LAK on r2SCAN geometries predicts that an O atom (bonded to 2 Ga and 1 Zn; 3.20 Å from the defect) at an O vacancy holding two H (charge +2; as one H on metal and a hydroxyl; the missing O was bonded to 4 Zn; nearest metals Zn at 1.9 Å, Zn at 2.0 Å, Zn at 2.4 Å, Zn at 2.7 Å and Zn at 3.5 Å) in amorphous Ga-Zn oxide (Ga:Zn = 1:5) (remark: such values missed their lab check; a learned potential made the glass) has a C_Q(¹⁷O) of 4.10 MHz.

r²SCAN gives an O atom (bonded to 2 In and 2 Zn; 3.97 Å from the defect) at an O vacancy (charge +2; the missing O was bonded to 3 In and 1 Zn; nearest metals Zn at 2.1 Å, In at 2.5 Å, In at 2.6 Å, In at 2.8 Å and Zn at 3.1 Å) in amorphous In-Ga-Zn-O (In:Ga:Zn = 5:1:3) (remark: such values missed their lab check; a learned potential made the glass; includes a lasting rearrangement of the glass) a C_Q(¹⁷O) of -1.39 MHz and an electric-field-gradient (EFG) asymmetry η of 0.74.

HSE06 on r2SCAN geometries gives an O atom (bonded to 2 In and 2 Ga at 1.86 to 2.47 Å) in amorphous In-Ga-O with In:Ga = 1:2 (undefected host, quenched structure no. 5) (remark: such values missed their lab check; a learned potential made the glass) a C_Q(¹⁷O) of 3.77 MHz.

r²SCAN predicts that an O atom (bonded to 1 Ga and 3 Zn; 2.91 Å from the defect) at an O vacancy (charge 0; the missing O was bonded to 1 Ga and 3 Zn; nearest metals Zn at 1.6 Å, Ga at 1.6 Å, Zn at 1.8 Å, Ga at 3.0 Å and Zn at 3.0 Å) in amorphous Ga-Zn oxide (Ga:Zn = 1:1) (remark: such values missed their lab check; a learned potential made the glass) has a C_Q(¹⁷O) of 2.41 MHz and an electric-field-gradient (EFG) asymmetry η of 0.64.

HSE06 on r2SCAN geometries predicts that an O atom (bonded to 2 In and 2 Ga; 3.25 Å from the defect) at interstitial H (charge +1; as a hydroxyl; nearest metals Ga at 2.3 Å, Zn at 2.5 Å, Ga at 2.7 Å, In at 2.7 Å and Ga at 3.0 Å) in amorphous In-Ga-Zn-O (In:Ga:Zn = 3:2:1) (remark: such values missed their lab check; a learned potential made the glass) has a C_Q(¹⁷O) of 2.86 MHz.

LAK on r2SCAN geometries gives an O atom (bonded to 2 Ga and 1 Zn; 3.70 Å from the defect) at an O vacancy with one H 2.7 Å away (charge -1; as H on metal; the missing O was bonded to 1 In and 2 Zn; the metals nearest to the vacant site are Zn at 1.2 Å, Zn at 1.8 Å, In at 2.3 Å, Ga at 2.9 Å and Ga at 2.9 Å) in InGaZnO4 (amorphous) (remark: such values missed their lab check; a learned potential made the glass; metals trap two of the electrons, and in HSE06 such forms are almost never as stable as charge +1) a C_Q(¹⁷O) of 5.84 MHz.

LAK on r2SCAN geometries gives an O atom (bonded to 3 Ga; 2.72 Å from the defect) at an O vacancy holding one H (charge +1; as H on metal; the missing O was bonded to 3 Ga; nearest metals Ga at 1.6 Å, Ga at 1.9 Å, Ga at 3.0 Å, Ga at 3.2 Å and Ga at 3.6 Å) in amorphous Ga-Zn-O with Ga:Zn = 5:1 (remark: such values missed their lab check; a learned potential made the glass; includes a lasting rearrangement of the glass) a C_Q(¹⁷O) of 6.38 MHz.

HSE06 on r2SCAN geometries predicts that an O atom (bonded to 2 In and 1 Zn; 3.36 Å from the defect) at interstitial H (charge -1; as H on metal; nearest metals Zn at 1.6 Å, In at 2.0 Å, Zn at 2.4 Å, Zn at 2.7 Å and Zn at 3.1 Å) in amorphous In-Zn-O with In:Zn = 1:1 (remark: such values missed their lab check; a learned potential made the glass; usually not the lowest form at this charge; includes a lasting rearrangement of the glass) has a C_Q(¹⁷O) of 5.66 MHz.

r²SCAN gives an O atom (bonded to 4 Zn; 2.91 Å from the defect) at an O vacancy with one H 2.5 Å away (charge -1; as H on metal; the missing O was bonded to 2 In and 2 Zn; the metals nearest to the vacant site are In at 1.6 Å, In at 1.9 Å, In at 2.5 Å, Zn at 2.5 Å and Zn at 2.8 Å) in amorphous In-Ga-Zn oxide (In:Ga:Zn = 5:1:6) (remark: such values missed their lab check; a learned potential made the glass; it may ionize in a larger cell; metals trap two of the electrons, and in HSE06 such forms are almost never as stable as charge +1; includes a lasting rearrangement of the glass) a C_Q(¹⁷O) of -1.27 MHz and an electric-field-gradient (EFG) asymmetry η of 0.48.

LAK on r2SCAN geometries predicts that an O atom (bonded to 2 In and 1 Zn; 3.23 Å from the defect) at an O vacancy holding one H (charge +1; as H on metal; the missing O was bonded to 2 Ga and 1 Zn; nearest metals Ga at 1.7 Å, Ga at 1.7 Å, Zn at 2.6 Å, Ga at 3.5 Å and Zn at 3.5 Å) in amorphous In-Ga-Zn-O (In:Ga:Zn = 2:3:1) (remark: such values missed their lab check; a learned potential made the glass; includes a lasting rearrangement of the glass) has a C_Q(¹⁷O) of 4.86 MHz.

LAK on r2SCAN geometries predicts that an O atom (bonded to 2 In and 2 Zn; 3.82 Å from the defect) at an O vacancy holding one H (charge -1; as H on metal; the missing O was bonded to 1 In and 3 Zn; nearest metals Zn at 1.5 Å, Zn at 1.9 Å, In at 2.2 Å, Zn at 2.7 Å and Zn at 2.9 Å) in amorphous In-Zn-O with In:Zn = 1:3 (remark: such values missed their lab check; a learned potential made the glass; it may ionize in a larger cell; metals trap two of the electrons, and in HSE06 such forms are almost never as stable as charge +1) has a C_Q(¹⁷O) of 1.35 MHz.

r²SCAN predicts that an O atom (bonded to 3 In and 1 Zn at 2.06 to 2.23 Å) in amorphous In-Ga-Zn oxide (In:Ga:Zn = 2:1:2) (defect-free, quenched sample 5) (remark: such values missed their lab check; a learned potential made the glass) has a C_Q(¹⁷O) of -3.75 MHz and an electric-field-gradient (EFG) asymmetry η of 0.60.

r²SCAN predicts that an O atom (bonded to 3 In and 1 Zn; 2.88 Å from the defect) at interstitial H (charge -1; as a hydroxyl; nearest metals In at 2.4 Å, Zn at 2.5 Å, In at 2.7 Å, In at 2.9 Å and In at 2.9 Å) in amorphous In-Zn-O with In:Zn = 5:1 (remark: such values missed their lab check; a learned potential made the glass; it may ionize in a larger cell; metals trap two of the electrons, and in HSE06 such forms are almost never as stable as charge +1) has a C_Q(¹⁷O) of -2.84 MHz and an electric-field-gradient (EFG) asymmetry η of 0.57.

HSE06 on r2SCAN geometries predicts that an O atom (bonded to 3 In and 1 Ga; 2.95 Å from the defect) at an O vacancy with one H 2.8 Å away (charge -1; as H on metal; the missing O was bonded to 2 In and 2 Ga; the metals nearest to the vacant site are In at 1.8 Å, Ga at 1.9 Å, In at 2.2 Å, Ga at 2.5 Å and Ga at 3.6 Å) in amorphous In-Ga-O with In:Ga = 2:1 (remark: such values missed their lab check; a learned potential made the glass; metals trap two of the electrons, and in HSE06 such forms are almost never as stable as charge +1; includes a lasting rearrangement of the glass) has a C_Q(¹⁷O) of 1.66 MHz.

LAK on r2SCAN geometries predicts that an O atom (bonded to 1 Ga and 3 Zn; to 1 Ga and 2 Zn without the defect; 3.58 Å from the defect) at interstitial H (charge -1; as a hydroxyl; nearest metals Ga at 2.4 Å, Zn at 2.5 Å, Zn at 2.5 Å, Zn at 2.7 Å and Zn at 2.7 Å) in amorphous Ga-Zn-O with Ga:Zn = 1:2 (remark: such values missed their lab check; a learned potential made the glass; metals trap two of the electrons, and in HSE06 such forms are almost never as stable as charge +1; includes a lasting rearrangement of the glass) has a C_Q(¹⁷O) of -2.86 MHz.

r²SCAN gives an O atom (bonded to 3 Ga; 3.14 Å from the defect) at an O vacancy (charge +2; the missing O was bonded to 3 Ga; nearest metals Ga at 1.9 Å, Ga at 2.4 Å, Ga at 2.7 Å, Ga at 3.0 Å and Ga at 3.2 Å) in Ga2O3 (amorphous) (remark: such values missed their lab check; a learned potential made the glass) a C_Q(¹⁷O) of 5.77 MHz and an electric-field-gradient (EFG) asymmetry η of 0.32.

r²SCAN predicts that an O atom (neighbours Ga at 1.84 Å (which has 4 O), Ga at 1.89 Å (3 O), In at 2.48 Å (6 O); 2.78 Å from the defect) at interstitial H (charge -1; as H on metal; nearest metals Ga at 1.6 Å, Ga at 2.9 Å, In at 3.4 Å, In at 3.4 Å and Ga at 3.5 Å) in amorphous In-Ga-O with In:Ga = 1:5 (remark: such values missed their lab check; a learned potential made the glass; usually not the lowest form at this charge) has a C_Q(¹⁷O) of 5.25 MHz and an electric-field-gradient (EFG) asymmetry η of 0.36.

LAK on r2SCAN geometries gives an O atom (bonded to 1 In and 3 Zn; 2.93 Å from the defect) at an O vacancy (charge 0; the missing O was bonded to 2 In and 2 Zn; nearest metals Zn at 1.7 Å, In at 1.9 Å, In at 2.3 Å, Zn at 2.3 Å and Zn at 2.9 Å) in amorphous In-Zn-O with In:Zn = 1:5 (remark: such values missed their lab check; a learned potential made the glass; it may ionize in a larger cell) a C_Q(¹⁷O) of -1.83 MHz.

LAK on r2SCAN geometries gives an O atom (neighbours Zn at 1.91 Å (which has 4 O), In at 2.06 Å (5 O), In at 2.19 Å (4 O); 3.68 Å from the defect) at an O vacancy holding one H (charge -1; as H on metal; the missing O was bonded to 3 In and 1 Zn; nearest metals In at 1.9 Å, Zn at 2.2 Å, In at 2.3 Å, In at 2.5 Å and Ga at 3.2 Å) in amorphous In-Ga-Zn-O (In:Ga:Zn = 4:1:1) (remark: such values missed their lab check; a learned potential made the glass; it may ionize in a larger cell; metals trap two of the electrons, and in HSE06 such forms are almost never as stable as charge +1) a C_Q(¹⁷O) of 4.10 MHz and an electric-field-gradient (EFG) asymmetry η of 0.47.

HSE06 on r2SCAN geometries gives an O atom (neighbours In at 2.08 Å (which has 5 O), In at 2.12 Å (3 O), In at 2.15 Å (6 O); 2.79 Å from the defect) at an O vacancy (charge 0; the missing O was bonded to 3 In; nearest metals In at 1.8 Å, In at 2.0 Å, In at 2.6 Å, In at 3.5 Å and In at 3.8 Å) in In2O3 (amorphous) (remark: such values missed their lab check; a learned potential made the glass; the structure isn't a minimum in HSE06) a C_Q(¹⁷O) of 5.16 MHz and an electric-field-gradient (EFG) asymmetry η of 0.31.

HSE06 on r2SCAN geometries predicts that an O atom (of a hydroxyl; neighbours Ga at 1.84 Å (which has 5 O), Zn at 1.93 Å (4 O); H at 0.993 Å; 0.99 Å from the defect) at interstitial H (charge +1; as a hydroxyl; nearest metals Zn at 2.5 Å, Ga at 2.5 Å, Ga at 2.6 Å, Zn at 2.6 Å and Ga at 2.7 Å) in amorphous In-Ga-Zn-O (In:Ga:Zn = 1:4:1) (remark: such values missed their lab check; a learned potential made the glass) has a C_Q(¹⁷O) of 6.52 MHz and an electric-field-gradient (EFG) asymmetry η of 0.81.

LAK on r2SCAN geometries gives an O atom (bonded to 3 In; 2.74 Å from the defect) at an O vacancy holding one H (charge +1; as H on metal; the missing O was bonded to 3 In; nearest metals In at 2.2 Å, In at 2.5 Å, In at 2.6 Å, In at 2.8 Å and Ga at 3.0 Å) in amorphous In-Ga-O with In:Ga = 3:1 (remark: such values missed their lab check; a learned potential made the glass) a C_Q(¹⁷O) of 5.16 MHz.

LAK on r2SCAN geometries gives an O atom (bonded to 3 In and 1 Zn; 3.26 Å from the defect) at an O vacancy holding one H (charge +1; as H on metal; the missing O was bonded to 2 In and 1 Ga; nearest metals In at 2.1 Å, In at 2.3 Å, Ga at 2.7 Å, Zn at 3.0 Å and Ga at 3.2 Å) in amorphous In-Ga-Zn-O (In:Ga:Zn = 2:1:3) (remark: such values missed their lab check; a learned potential made the glass; includes a lasting rearrangement of the glass) a C_Q(¹⁷O) of -3.11 MHz.

HSE06 on r2SCAN geometries predicts that an O atom (bonded to 3 Ga; 2.62 Å from the defect) at an O vacancy (charge +2; the missing O was bonded to 2 Ga and 1 Zn; nearest metals Ga at 2.3 Å, Zn at 2.3 Å, Ga at 2.4 Å, Ga at 3.1 Å and Ga at 3.4 Å) in amorphous Ga-Zn oxide (Ga:Zn = 2:1) (remark: such values missed their lab check; a learned potential made the glass) has a C_Q(¹⁷O) of 6.72 MHz.

LAK on r2SCAN geometries gives an O atom (bonded to 2 In and 2 Zn; 2.68 Å from the defect) at an O vacancy holding one H (charge +1; as H on metal; the missing O was bonded to 2 In and 2 Zn; nearest metals Zn at 1.9 Å, In at 2.3 Å, Zn at 2.6 Å, In at 2.7 Å and Zn at 3.1 Å) in amorphous In-Zn-O with In:Zn = 1:2 (remark: such values missed their lab check; a learned potential made the glass) a C_Q(¹⁷O) of -1.55 MHz.

HSE06 on r2SCAN geometries predicts that an O atom (bonded to 3 In and 1 Zn at 2.05 to 2.20 Å) in amorphous In-Zn-O with In:Zn = 2:1 (undefected host, quenched structure no. 8) (remark: such values missed their lab check; a learned potential made the glass) has a C_Q(¹⁷O) of -2.43 MHz.

HSE06 on r2SCAN geometries gives an O atom (bonded to 2 In and 2 Zn at 1.96 to 2.10 Å) in amorphous In-Ga-Zn-O (In:Ga:Zn = 1:2:1) (undefected host, quenched structure no. 6) (remark: such values missed their lab check; a learned potential made the glass) a C_Q(¹⁷O) of -2.25 MHz.

r²SCAN predicts that an O atom (bonded to 4 In; 2.68 Å from the defect) at an O vacancy with one H 3.1 Å away (charge -1; as H on metal; the missing O was bonded to 4 In; the metals nearest to the vacant site are In at 1.7 Å, In at 1.9 Å, In at 2.2 Å, In at 3.1 Å and In at 3.7 Å) in amorphous In-Ga-Zn-O (In:Ga:Zn = 10:1:1) (remark: such values missed their lab check; a learned potential made the glass; it may ionize in a larger cell; metals trap two of the electrons, and in HSE06 such forms are almost never as stable as charge +1) has a C_Q(¹⁷O) of 1.48 MHz and an electric-field-gradient (EFG) asymmetry η of 0.54.

HSE06 on r2SCAN geometries predicts that an O atom (bonded to 1 In, 1 Ga and 1 Zn; 3.44 Å from the defect) at interstitial H (charge +1; as a hydroxyl; nearest metals Zn at 2.6 Å, In at 2.7 Å, In at 3.0 Å, In at 3.0 Å and In at 3.0 Å) in amorphous In-Ga-Zn oxide (In:Ga:Zn = 2:1:1) (remark: such values missed their lab check; a learned potential made the glass; includes a lasting rearrangement of the glass) has a C_Q(¹⁷O) of 5.85 MHz.

HSE06 on r2SCAN geometries gives an O atom (bonded to 2 In and 2 Ga; 3.98 Å from the defect) at interstitial H (charge -1; as a hydroxyl; nearest metals Ga at 2.3 Å, In at 2.6 Å, In at 2.7 Å, Ga at 2.7 Å and Ga at 2.7 Å) in amorphous In-Ga-O with In:Ga = 1:1 (remark: such values missed their lab check; a learned potential made the glass; metals trap two of the electrons, and in HSE06 such forms are almost never as stable as charge +1; includes a lasting rearrangement of the glass) a C_Q(¹⁷O) of -1.91 MHz.

r²SCAN predicts that an O atom (bonded to 3 Ga; 3.86 Å from the defect) at interstitial H (charge -1; as H on metal; nearest metals Zn at 1.6 Å, Ga at 1.9 Å, Ga at 2.7 Å, Zn at 2.7 Å and Zn at 3.6 Å) in amorphous In-Ga-Zn-O (In:Ga:Zn = 1:3:2) (remark: such values missed their lab check; a learned potential made the glass; usually not the lowest form at this charge) has a C_Q(¹⁷O) of 5.46 MHz and an electric-field-gradient (EFG) asymmetry η of 0.16.

HSE06 on r2SCAN geometries predicts that an O atom (bonded to 1 Ga and 2 Zn; 3.14 Å from the defect) at an O vacancy holding one H (charge +1; as H on metal; the missing O was bonded to 1 Ga and 3 Zn; nearest metals Zn at 1.6 Å, Ga at 2.3 Å, Zn at 2.5 Å, Ga at 3.0 Å and Zn at 3.2 Å) in amorphous In-Ga-Zn-O (In:Ga:Zn = 1:3:6) (remark: such values missed their lab check; a learned potential made the glass) has a C_Q(¹⁷O) of -5.30 MHz.